Crystal; Space group; Functional; ωp [eV]; Root-mean-square Fermi velocity [×10⁵ m/s]; Product of electrical resistivity ρ and carrier mean free path λ [×10⁻¹⁶ Ω m²]; Smallest principal plasma frequency [eV]; Maximum plasma energy ħω_p [eV]; Product of bulk resistivity and mean free path (ρ0λ) along the optimal axis [×10⁻¹⁶ Ω m²]
BaSr2Zn2; C2/c; DFT (r2SCAN); 1.64; 2.58; 50.6; 1.49; 1.84; 41.3